Computed values

- monoclinic GdSbO4 in P2/c, #13: optB86b-vdW+U (remark: doubtful) hole mass (harmonic mean over directions) 2.874 m_e
- orthorhombic BaZrS3 in Cmmm, #65: PBEsol hole mass (harmonic mean over directions) 0.475 m_e
- Ba2CaPb3S6 in C2/m: PBEsol hole mass (harmonic mean over directions) 0.364 m_e, shear modulus (Hill average) 27.72 GPa, Young's modulus (Hill average) 70.79 GPa, highest zone-centre vibration of the computed cell 242.0 cm⁻¹, energy of mixing from CaPbS2 and BaPbS2 in the R-3m structure 10.94 meV/atom, Poisson's ratio (Hill average) 0.277
- rhombohedral Sr3Sc4O9 in R-3, #148: EV93 hole mass (harmonic mean over directions) 1.234 m_e
- LuTl2InCl6 in R3: PBEsol hole mass (harmonic mean over directions) 0.909 m_e, shear modulus (Hill average) 3.92 GPa, Young's modulus (Hill average) 10.91 GPa, elastic constant C11 29.71 GPa, elastic constant C12 23.07 GPa
- rhombohedral Mg3BeSe2Te2 in R3m, #160: rSCAN hole mass (harmonic mean over directions) 0.509 m_e
- rhombohedral NaGaIn2Br6 in R-3, #148: LDA hole mass (harmonic mean over directions) 0.726 m_e
- trigonal TiSn3S4Se4 in P3m1, #156: r2SCAN+D3(BJ) (remark: doubtful) hole mass (harmonic mean over directions) 0.534 m_e
- CsCaLaCl6 in P312: r²SCAN (remark: doubtful) hole mass (harmonic mean over directions) 2.105 m_e
- rhombohedral Zn2GaBiO6 in R3, #146: LMBJ hole mass (harmonic mean over directions) 2.336 m_e
- orthorhombic Cs2Li2HfSe4 in C222, #21: r²SCAN hole mass (harmonic mean over directions) 1.094 m_e
- trigonal Cd2HgZn3S6 in P3m1, #156: LDA hole mass (harmonic mean over directions) 0.314 m_e